rev-vdW-DF2 gives SiH(CH3)3_ads on ruthenium (0001) a max. C-Si bond length (adsorbate) of 1.90 Å and a d_Si–H of the adsorbed species of 1.50 Å.